DFT results

hydroxylated α-Al2O3(0001) surface with 15.3 bridging OH groups per nm², gain peak (mostly the O-H stretch of hydrogen-bonded OH bonded to two Al; the lower in wavenumber of 2 such) in the infrared difference spectrum (after less before, reacting groups only, field normal to the surface, 20 cm-1 line width) of the step O-H* + (O)2MoF4* → (O)3MoF3* + HF (earlier: MoF6 binds at O-H and loses F as HF, then the grafted group loses F as HF to another O-H), A_cell = 1.4 nm²
functional: r2SCAN+rVV10
remark: such values missed their lab check in r2SCAN+rVV10; the product may have lower forms
harmonic wavenumber: 3564 cm-1

α-cristobalite SiO2(101) with 4.9 single silanols per nm², band of the bend of OH bonded to Si (the lower in wavenumber of 2 such; one mode per cell) at the reacting site after the step O-Ru(EtCp)* + N2H4 → O-Ru(NHNH2)* + EtCpH (earlier: Ru(EtCp)(dmpd) binds at O-H and loses dmpd as Hdmpd; dmpd = 2,4-dimethylpentadienyl), 1.6 nm² cell
functional: DFT (PBEsol)
remark: such values missed their lab check in r2SCAN+rVV10; the product may have lower forms
harmonic wavenumber: 1081 cm-1

a-InGaZnO4 (6.9 OH/nm²), band of the bend of OH bonded to Ga (the lower in wavenumber of 2 such; one mode per cell) at the reacting site before the step O-H* + TiCl4 → O-TiCl3* + HCl, A_cell = 1.2 nm²
functional: DFT (PBEsol)
remark: such values missed their lab check in r2SCAN+rVV10; one small patch, and a learned potential made the glass
harmonic wavenumber: 814 cm-1

Ru(0001) surface with a (2×2) overlayer of O in hcp hollows at 0.25 ML coverage, band of the skeletal bend at W bonded to five F and O (mixed with the Ru-F stretch of F bonded to Ru and W; one mode per cell) at the reacting site after the step WF6 → WF5* + F*, A_cell = 1.0 nm²
functional: r2SCAN+rVV10
remark: such values missed their lab check in r2SCAN+rVV10; the product may have lower forms
harmonic wavenumber: 353 cm-1

bare Ge(100), with buckled dimers (p(2×2)), band of the Ge-O stretch of O bonded to Ge and Mo (one mode per cell) at the reacting site after the step MoO2Cl2 → MoO2Cl* + Cl*, 1.3 nm² cell
functional: rev-vdW-DF2
remark: the product may have lower forms
harmonic wavenumber: 448 cm-1

β-Si3N4(0001) with 6.0 NH2 and 6.0 NH per nm², band of the symmetric N-H stretch of NH2 bonded to Si (one mode per cell) at the reacting site before the step N-H* + N-Hf(NH2)3* → (N)2Hf(NH2)2* + NH3 (earlier: HfCl4 binds at N-H and loses Cl as HCl, then NH3 replaces the grafted group's Cl with NH2, releasing HCl (three times)), 1.5 nm² cell
functional: r2SCAN+rVV10
remark: such values missed their lab check in r2SCAN+rVV10
harmonic wavenumber: 3471 cm-1
anharmonic wavenumber (Morse estimate): 3311 cm-1
harmonic wavenumber with D in place of H: 2511 cm-1

zinc-blende GaAs, silicon–nitrogen complex (Si_As–N_As), charge -1, Cs symmetry, local vibrational mode: the highest of 6
functional: DFT (r2SCAN)
harmonic wavenumber: 466 cm-1
harmonic wavenumber (64-site cell, one k-point): 471 cm-1
harmonic wavenumber (¹⁵N in place of ¹⁴N at the defect's N): 452 cm-1

hydroxylated m-HfO2(-111) with 2.3 terminal and 2.3 bridging OH groups per nm², gain peak (mostly the antisymmetric C-H stretch of CH3 bonded to C) in the infrared difference spectrum (after less before, reacting groups only, field normal to the surface, 20 cm-1 line width) of the step O-H* + GaEt3 → O-GaEt2* + C2H6, A_cell = 1.3 nm²
functional: r2SCAN+rVV10
remark: such values missed their lab check in r2SCAN+rVV10; the product may have lower forms
harmonic wavenumber: 3072 cm-1